DFT results

Q: What does DFT-PBEsol give for Au2Ga2C3 (space group R3m, rhombohedral) (lattice parameters set to Au2Al2C3 values)?
A: The computed VBM–CBM gap is 0.00 eV.

Q: What does DFT (r2SCAN) give for YPtAu4 (space group F-43m, cubic)?
A: The computed VBM–CBM gap is 0.00 eV.

Q: What does TASK give for Pb2STe (space group R-3m) (R-3m order with 25% unlike pairs)?
A: The computed VBM–CBM gap is 1.45 eV.

Task: estimate the hybrid DFT (HSE06) result for Ag2CdSiS3Te (space group Cm, monoclinic) (ε_biax = +1.6% in the (001) plane).
Answer: computed VBM–CBM gap 1.50 eV